Relaxed structures from a DFT study of an ordered alloy with As on 1 of 8 P sites in InP (F-43m); neutral In8P7As cell of symmetry F-43m, in tension along [111]

They can include metastable forms, forms that only their symmetry keeps from distorting, and reference structures, such as a clean host or a free molecule. Many lattices were held, and may come from another functional.

The crystal with its guest (In8P7As), relaxed in r2SCAN with its tensile strain held at 1% and its other strains free:
{"group": "R3m", "cell": {"a": 8.369, "c": 20.75}, "sites": [["As", "3a", 0, 0, 0.1246], ["In", "3a", 0, 0, 0.5004], ["In", "3a", 0, 0, 0.9982], ["In", "9b", 0.0055, 0.5028, 0.501], ["In", "9b", 0.1669, 0.3338, 0.3336], ["P", "3a", 0, 0, 0.6247], ["P", "9b", 0.0003, 0.5002, 0.1246], ["P", "9b", 0.1669, 0.3338, 0.9581]]}

The crystal with its guest (In8P7As), relaxed in r2SCAN with its tensile strain held at 2.5% and its other strains free:
{"group": "R3m", "cell": {"a": 8.343, "c": 21.058}, "sites": [["As", "3a", 0, 0, 0.8761], ["In", "3a", 0, 0, 0.0015], ["In", "3a", 0, 0, 0.4992], ["In", "9b", 0.0005, 0.5002, 0.9992], ["In", "9b", 0.1693, 0.3386, 0.8319], ["P", "3a", 0, 0, 0.3757], ["P", "9b", 0.0006, 0.5003, 0.3757], ["P", "9b", 0.1668, 0.3336, 0.2091]]}

The crystal with its guest (In8P7As), relaxed in r2SCAN with its tensile strain held at 5% and its other strains free:
{"group": "R3m", "cell": {"a": 8.305, "c": 21.572}, "sites": [["As", "3a", 0, 0, 0.8769], ["In", "3a", 0, 0, 0.0012], ["In", "3a", 0, 0, 0.4988], ["In", "9b", 0.0007, 0.5004, 0.9986], ["In", "9b", 0.1692, 0.3385, 0.8312], ["P", "3a", 0, 0, 0.3764], ["P", "9b", 0.0009, 0.5004, 0.3762], ["P", "9b", 0.1667, 0.3334, 0.2095]]}

The crystal with its guest (In8P7As), relaxed in r2SCAN with its tensile strain held at 7.5% and its other strains free:
{"group": "R3m", "cell": {"a": 8.271, "c": 22.086}, "sites": [["As", "3a", 0, 0, 0.8776], ["In", "3a", 0, 0, 0.001], ["In", "3a", 0, 0, 0.4985], ["In", "9b", 0.0007, 0.5004, 0.9983], ["In", "9b", 0.1691, 0.3382, 0.8308], ["P", "3a", 0, 0, 0.3766], ["P", "9b", 0, 0.5, 0.8765], ["P", "9b", 0.001, 0.5005, 0.3766]]}

The crystal with its guest (In8P7As), relaxed in r2SCAN with its tensile strain held at 10% and its other strains free:
{"group": "R3m", "cell": {"a": 8.245, "c": 22.599}, "sites": [["As", "3a", 0, 0, 0.8779], ["In", "3a", 0, 0, 0.0007], ["In", "3a", 0, 0, 0.4983], ["In", "9b", 0.0007, 0.5004, 0.9981], ["In", "9b", 0.169, 0.3379, 0.8306], ["P", "3a", 0, 0, 0.3767], ["P", "9b", 0.0001, 0.5001, 0.8766], ["P", "9b", 0.001, 0.5005, 0.3769]]}

The crystal with its guest (In8P7As), relaxed in r2SCAN with its tensile strain held at 12.5% and its other strains free:
{"group": "R3m", "cell": {"a": 8.229, "c": 23.113}, "sites": [["As", "3a", 0, 0, 0.1221], ["In", "3a", 0, 0, 0.5014], ["In", "3a", 0, 0, 0.9994], ["In", "9b", 0.0046, 0.5023, 0.5027], ["In", "9b", 0.1671, 0.3341, 0.3351], ["P", "3a", 0, 0, 0.6233], ["P", "9b", 0.1668, 0.3336, 0.4569], ["P", "9b", 0.1671, 0.3343, 0.9566]]}

The crystal with its guest (In8P7As), relaxed in r2SCAN with its tensile strain held at 15% and its other strains free:
{"group": "R3m", "cell": {"a": 8.22, "c": 23.626}, "sites": [["As", "3a", 0, 0, 0.1224], ["In", "3a", 0, 0, 0.5007], ["In", "3a", 0, 0, 0.9992], ["In", "9b", 0.0046, 0.5023, 0.5024], ["In", "9b", 0.167, 0.3341, 0.3345], ["P", "3a", 0, 0, 0.6237], ["P", "9b", 0.1669, 0.3339, 0.4575], ["P", "9b", 0.1671, 0.3342, 0.9569]]}

The crystal with its guest (In8P7As), relaxed in r2SCAN with its tensile strain held at 17.5% and its other strains free:
{"group": "R3m", "cell": {"a": 8.222, "c": 24.14}, "sites": [["As", "3a", 0, 0, 0.877], ["In", "3a", 0, 0, 0.0011], ["In", "3a", 0, 0, 0.5003], ["In", "9b", 0.0007, 0.5003, 0], ["In", "9b", 0.1689, 0.3379, 0.8315], ["P", "3a", 0, 0, 0.3753], ["P", "9b", 0.0005, 0.5002, 0.3757], ["P", "9b", 0.0008, 0.5004, 0.8749]]}

The crystal with its guest (In8P7As), relaxed in r2SCAN with its tensile strain held at 20% and its other strains free:
{"group": "R3m", "cell": {"a": 8.239, "c": 24.654}, "sites": [["As", "3a", 0, 0, 0.8759], ["In", "3a", 0, 0, 0.0014], ["In", "3a", 0, 0, 0.5022], ["In", "9b", 0.0004, 0.5002, 0.002], ["In", "9b", 0.1689, 0.3379, 0.8325], ["P", "3a", 0, 0, 0.3737], ["P", "9b", 0.0012, 0.5006, 0.8732], ["P", "9b", 0.1668, 0.3337, 0.7078]]}

The crystal with its guest (In8P7As), relaxed in r2SCAN with its tensile strain held at 18.75% and its other strains free:
{"group": "R3m", "cell": {"a": 8.229, "c": 24.397}, "sites": [["As", "3a", 0, 0, 0.1235], ["In", "3a", 0, 0, 0.4986], ["In", "3a", 0, 0, 0.9988], ["In", "9b", 0.0046, 0.5023, 0.5014], ["In", "9b", 0.167, 0.3339, 0.3325], ["P", "3a", 0, 0, 0.6252], ["P", "9b", 0.1668, 0.3335, 0.9582], ["P", "9b", 0.1672, 0.3344, 0.4592]]}

The crystal with its guest (In8P7As), relaxed in r2SCAN with its tensile strain held at 16.35% and its other strains free:
{"group": "R3m", "cell": {"a": 8.221, "c": 23.904}, "sites": [["As", "3a", 0, 0, 0.1227], ["In", "3a", 0, 0, 0.5002], ["In", "3a", 0, 0, 0.9992], ["In", "9b", 0.0046, 0.5023, 0.5021], ["In", "9b", 0.167, 0.334, 0.3338], ["P", "3a", 0, 0, 0.6243], ["P", "9b", 0.1669, 0.3339, 0.9573], ["P", "9b", 0.167, 0.3339, 0.458]]}

The crystal with its guest (In8P7As), relaxed in PBEsol with its tensile strain held at 1% and its other strains free:
{"group": "R3m", "cell": {"a": 8.33, "c": 20.656}, "sites": [["As", "3a", 0, 0, 0.8754], ["In", "3a", 0, 0, 0.0019], ["In", "3a", 0, 0, 0.4995], ["In", "9b", 0.0005, 0.5002, 0.9997], ["In", "9b", 0.1696, 0.3391, 0.8323], ["P", "3a", 0, 0, 0.3753], ["P", "9b", 0.0005, 0.5003, 0.3752], ["P", "9b", 0.1669, 0.3337, 0.2087]]}

The crystal with its guest (In8P7As), relaxed in PBEsol with its tensile strain held at 2.5% and its other strains free:
{"group": "R3m", "cell": {"a": 8.304, "c": 20.963}, "sites": [["As", "3a", 0, 0, 0.1239], ["In", "3a", 0, 0, 0.5009], ["In", "3a", 0, 0, 0.9984], ["In", "9b", 0.0055, 0.5027, 0.5015], ["In", "9b", 0.1669, 0.3339, 0.3341], ["P", "3a", 0, 0, 0.6242], ["P", "9b", 0.0003, 0.5002, 0.1242], ["P", "9b", 0.167, 0.334, 0.9576]]}

The crystal with its guest (In8P7As), relaxed in PBEsol with its tensile strain held at 5% and its other strains free:
{"group": "R3m", "cell": {"a": 8.263, "c": 21.475}, "sites": [["As", "3a", 0, 0, 0.877], ["In", "3a", 0, 0, 0.0012], ["In", "3a", 0, 0, 0.4986], ["In", "9b", 0.0007, 0.5004, 0.9985], ["In", "9b", 0.1692, 0.3384, 0.8311], ["P", "3a", 0, 0, 0.3764], ["P", "9b", 0.0009, 0.5005, 0.3763], ["P", "9b", 0.1667, 0.3334, 0.2096]]}

The crystal with its guest (In8P7As), relaxed in PBEsol with its tensile strain held at 7.5% and its other strains free:
{"group": "R3m", "cell": {"a": 8.229, "c": 21.986}, "sites": [["As", "3a", 0, 0, 0.1223], ["In", "3a", 0, 0, 0.5016], ["In", "3a", 0, 0, 0.999], ["In", "9b", 0.0048, 0.5024, 0.5027], ["In", "9b", 0.1671, 0.3342, 0.3353], ["P", "3a", 0, 0, 0.6231], ["P", "9b", 0.1667, 0.3335, 0.4567], ["P", "9b", 0.1673, 0.3345, 0.9566]]}

The crystal with its guest (In8P7As), relaxed in PBEsol with its tensile strain held at 10% and its other strains free:
{"group": "R3m", "cell": {"a": 8.2, "c": 22.497}, "sites": [["As", "3a", 0, 0, 0.122], ["In", "3a", 0, 0, 0.5019], ["In", "3a", 0, 0, 0.9993], ["In", "9b", 0.0047, 0.5024, 0.503], ["In", "9b", 0.1671, 0.3343, 0.3354], ["P", "3a", 0, 0, 0.6231], ["P", "9b", 0.1667, 0.3335, 0.4565], ["P", "9b", 0.1673, 0.3346, 0.9563]]}

The crystal with its guest (In8P7As), relaxed in PBEsol with its tensile strain held at 12.5% and its other strains free:
{"group": "R3m", "cell": {"a": 8.179, "c": 23.008}, "sites": [["As", "3a", 0, 0, 0.8783], ["In", "3a", 0, 0, 0.0006], ["In", "3a", 0, 0, 0.4982], ["In", "9b", 0.0009, 0.5004, 0.9979], ["In", "9b", 0.169, 0.338, 0.8302], ["P", "3a", 0, 0, 0.3769], ["P", "9b", 0.0003, 0.5001, 0.8768], ["P", "9b", 0.0012, 0.5006, 0.3771]]}

The crystal with its guest (In8P7As), relaxed in PBEsol with its tensile strain held at 15% and its other strains free:
{"group": "R3m", "cell": {"a": 8.17, "c": 23.52}, "sites": [["As", "3a", 0, 0, 0.122], ["In", "3a", 0, 0, 0.5011], ["In", "3a", 0, 0, 0.9992], ["In", "9b", 0.0046, 0.5023, 0.5029], ["In", "9b", 0.1671, 0.3342, 0.3349], ["P", "3a", 0, 0, 0.6233], ["P", "9b", 0.1669, 0.3339, 0.4571], ["P", "9b", 0.1672, 0.3344, 0.9566]]}

The crystal with its guest (In8P7As), relaxed in PBEsol with its tensile strain held at 20% and its other strains free:
{"group": "R3m", "cell": {"a": 8.183, "c": 24.542}, "sites": [["As", "3a", 0, 0, 0.1235], ["In", "3a", 0, 0, 0.4984], ["In", "3a", 0, 0, 0.9986], ["In", "9b", 0.0046, 0.5023, 0.5017], ["In", "9b", 0.167, 0.3341, 0.3324], ["P", "3a", 0, 0, 0.6253], ["P", "9b", 0.1668, 0.3336, 0.9581], ["P", "9b", 0.1674, 0.3348, 0.4593]]}

The crystal with its guest (In8P7As), relaxed in PBEsol with its tensile strain held at 18.75% and its other strains free:
{"group": "R3m", "cell": {"a": 8.176, "c": 24.287}, "sites": [["As", "3a", 0, 0, 0.8771], ["In", "3a", 0, 0, 0.0013], ["In", "3a", 0, 0, 0.5008], ["In", "9b", 0.0008, 0.5004, 0.0001], ["In", "9b", 0.1689, 0.3378, 0.8312], ["P", "3a", 0, 0, 0.3754], ["P", "9b", 0.0006, 0.5003, 0.3757], ["P", "9b", 0.0012, 0.5006, 0.8748]]}

The crystal with its guest (In8P7As), relaxed in PBEsol with its tensile strain held at 17.5% and its other strains free:
{"group": "R3m", "cell": {"a": 8.173, "c": 24.031}, "sites": [["As", "3a", 0, 0, 0.1226], ["In", "3a", 0, 0, 0.5], ["In", "3a", 0, 0, 0.9991], ["In", "9b", 0.0046, 0.5023, 0.5024], ["In", "9b", 0.1671, 0.3341, 0.3338], ["P", "3a", 0, 0, 0.6241], ["P", "9b", 0.167, 0.334, 0.9571], ["P", "9b", 0.1671, 0.3343, 0.458]]}

The crystal with its guest (In8P7As), relaxed in RPBE with its tensile strain held at 1% and its other strains free:
{"group": "R3m", "cell": {"a": 8.532, "c": 21.153}, "sites": [["As", "3a", 0, 0, 0.1246], ["In", "3a", 0, 0, 0.5004], ["In", "3a", 0, 0, 0.998], ["In", "9b", 0.0059, 0.5029, 0.501], ["In", "9b", 0.1669, 0.3337, 0.3336], ["P", "3a", 0, 0, 0.6248], ["P", "9b", 0.0003, 0.5001, 0.1247], ["P", "9b", 0.1668, 0.3337, 0.9581]]}

The crystal with its guest (In8P7As), relaxed in RPBE with its tensile strain held at 2.5% and its other strains free:
{"group": "R3m", "cell": {"a": 8.51, "c": 21.467}, "sites": [["As", "3a", 0, 0, 0.1241], ["In", "3a", 0, 0, 0.5007], ["In", "3a", 0, 0, 0.9982], ["In", "9b", 0.0057, 0.5028, 0.5014], ["In", "9b", 0.1669, 0.3338, 0.334], ["P", "3a", 0, 0, 0.6244], ["P", "9b", 0.0002, 0.5001, 0.1244], ["P", "9b", 0.1669, 0.3338, 0.9577]]}

The crystal with its guest (In8P7As), relaxed in RPBE with its tensile strain held at 5% and its other strains free:
{"group": "R3m", "cell": {"a": 8.477, "c": 21.991}, "sites": [["As", "3a", 0, 0, 0.1233], ["In", "3a", 0, 0, 0.5011], ["In", "3a", 0, 0, 0.9985], ["In", "9b", 0.0054, 0.5027, 0.5019], ["In", "9b", 0.167, 0.334, 0.3345], ["P", "3a", 0, 0, 0.6239], ["P", "9b", 0.0001, 0.5, 0.124], ["P", "9b", 0.167, 0.334, 0.9573]]}

The crystal with its guest (In8P7As), relaxed in RPBE with its tensile strain held at 7.5% and its other strains free:
{"group": "R3m", "cell": {"a": 8.447, "c": 22.514}, "sites": [["As", "3a", 0, 0, 0.1225], ["In", "3a", 0, 0, 0.5013], ["In", "3a", 0, 0, 0.9983], ["In", "9b", 0.0048, 0.5024, 0.5022], ["In", "9b", 0.167, 0.3341, 0.3349], ["P", "3a", 0, 0, 0.6239], ["P", "9b", 0.1667, 0.3334, 0.4573], ["P", "9b", 0.1672, 0.3344, 0.9569]]}

The crystal with its guest (In8P7As), relaxed in RPBE with its tensile strain held at 10% and its other strains free:
{"group": "R3m", "cell": {"a": 8.426, "c": 23.038}, "sites": [["As", "3a", 0, 0, 0.8774], ["In", "3a", 0, 0, 0.0013], ["In", "3a", 0, 0, 0.4989], ["In", "9b", 0.0008, 0.5004, 0.9985], ["In", "9b", 0.1692, 0.3383, 0.8309], ["P", "3a", 0, 0, 0.3763], ["P", "9b", 0.0002, 0.5001, 0.8761], ["P", "9b", 0.0009, 0.5005, 0.3765]]}

The crystal with its guest (In8P7As), relaxed in RPBE with its tensile strain held at 12.5% and its other strains free:
{"group": "R3m", "cell": {"a": 8.416, "c": 23.561}, "sites": [["As", "3a", 0, 0, 0.8771], ["In", "3a", 0, 0, 0.0011], ["In", "3a", 0, 0, 0.4994], ["In", "9b", 0.0008, 0.5004, 0.9991], ["In", "9b", 0.1693, 0.3386, 0.8311], ["P", "3a", 0, 0, 0.376], ["P", "9b", 0.0004, 0.5002, 0.8757], ["P", "9b", 0.0006, 0.5003, 0.3761]]}

The crystal with its guest (In8P7As), relaxed in RPBE with its tensile strain held at 17.5% and its other strains free:
{"group": "R3m", "cell": {"a": 8.42, "c": 24.609}, "sites": [["As", "3a", 0, 0, 0.1241], ["In", "3a", 0, 0, 0.4983], ["In", "3a", 0, 0, 0.9984], ["In", "9b", 0.0054, 0.5027, 0.5008], ["In", "9b", 0.1669, 0.3338, 0.3317], ["P", "3a", 0, 0, 0.6259], ["P", "9b", 0.0001, 0.5001, 0.6254], ["P", "9b", 0.1671, 0.3342, 0.4598]]}

The crystal with its guest (In8P7As), relaxed in RPBE with its tensile strain held at 16.25% and its other strains free:
{"group": "R3m", "cell": {"a": 8.416, "c": 24.347}, "sites": [["As", "3a", 0, 0, 0.8763], ["In", "3a", 0, 0, 0.0014], ["In", "3a", 0, 0, 0.501], ["In", "9b", 0.0006, 0.5003, 0.0008], ["In", "9b", 0.1693, 0.3386, 0.8321], ["P", "3a", 0, 0, 0.3748], ["P", "9b", 0.0001, 0.5001, 0.3751], ["P", "9b", 0.0007, 0.5004, 0.8742]]}

The crystal with its guest (In8P7As), relaxed in RPBE with its tensile strain held at 15% and its other strains free:
{"group": "R3m", "cell": {"a": 8.414, "c": 24.085}, "sites": [["As", "3a", 0, 0, 0.8766], ["In", "3a", 0, 0, 0.0012], ["In", "3a", 0, 0, 0.5003], ["In", "9b", 0.0006, 0.5003, 0.0002], ["In", "9b", 0.1694, 0.3387, 0.8317], ["P", "3a", 0, 0, 0.3753], ["P", "9b", 0.0002, 0.5001, 0.3755], ["P", "9b", 0.0005, 0.5003, 0.8748]]}
